## ordered W0.5Mo0.5SSe (space group P3m1), Se_W^{0} center, 24-atom cell, from the pure elements
PBE+D3(BJ) results
formation energy E_f: 5.49 eV

## layered Li2MnO3 (space group C2/m), neutral Li vacancy (site 1 of 3), 36-atom cell, from the pure elements
WC results
remark: doubtful: it includes the strain energy of another functional's geometry
formation energy E_f: 4.41 eV